DFT results

We ran PET-MAD-S 1.6 (machine-learned potential) on Hf2Te2HF3 in Fmmm and found that its formation energy per atom is -2.01 eV atom⁻¹.
When Na2MgSiO4 in Pc, no. 7 is calculated with r²SCAN, the formation energy per atom is -2.72 eV atom⁻¹.
When a nanosheet of GeSb2SeTe3 in R3m, no. 160 (1L) is calculated with LDA (remark: doubtful: it includes the strain energy of another functional's geometry), the formation energy per atom is -0.02 eV atom⁻¹.
We ran PBEsol on ordered Cd0.5Zn0.5S0.5Se0.5 in Pmc2_1, no. 26 and found that its formation energy per atom is -0.64 eV atom⁻¹.
We ran LDA on ZrGe3O8 in P2/m (remark: doubtful: it includes the strain energy of another functional's geometry) and found that its formation energy per atom is -2.42 eV atom⁻¹.
We ran PET-MAD-S 1.6 (machine-learned potential) on ordered Sn0.1Ge0.1Si0.8C in P1, no. 1 and found that its formation energy per atom is -0.13 eV atom⁻¹.
We ran r2SCAN+D3(BJ) on BiSbI6 in P312, no. 149 and found that its formation energy per atom is -0.72 eV atom⁻¹.
We ran PET-OMAD-S (machine-learned potential) on a nanosheet of ZrS2 in P6_3mc, no. 186 (1L) (remark: doubtful: it includes the strain energy of another functional's geometry) and found that its formation energy per atom is -1.57 eV atom⁻¹.
Experimentally, GeBi2Te4 (R-3m) has a formation enthalpy of -114 kJ/mol. When GeBi2Te4 in R-3m, no. 166 is calculated with LDA (remark: doubtful: it includes the strain energy of another functional's geometry), the formation energy per atom is -0.16 eV atom⁻¹.
When Al10InGaN12 in C2/m is calculated with PBEsol, the formation energy per atom is -1.11 eV atom⁻¹.
We ran r2SCAN+rVV10 on GeBi2Se4 in R3m, no. 160 and found that its formation energy per atom is -0.33 eV atom⁻¹.
We ran PET-MAD-S 1.6 (machine-learned potential) on SnSi2CGe2 in Cm, no. 8 and found that its formation energy per atom is 0.29 eV atom⁻¹.
When ordered Hf0.5Zr0.5Se1.5Te0.5 in Pm, no. 6 is calculated with PET-OMAD-S (machine-learned potential) (remark: doubtful: it includes the strain energy of another functional's geometry), the formation energy per atom is -1.21 eV atom⁻¹.
When RuCoAl2 in P21 is calculated with MACE-MPA-0 (machine-learned potential), the formation energy per atom is -0.44 eV atom⁻¹.
We ran PBE on ordered PbHf0.75Zr0.25S3 in Pm, no. 6 (remark: doubtful: it includes the strain energy of another functional's geometry) and found that its formation energy per atom is -1.14 eV atom⁻¹.
Measurements on InSe (phase not stated) find a formation enthalpy of -28 kcal/mol (298 K). When β-InSe is calculated with r²SCAN (remark: doubtful: it includes the strain energy of another functional's geometry), the formation energy per atom is -0.67 eV atom⁻¹.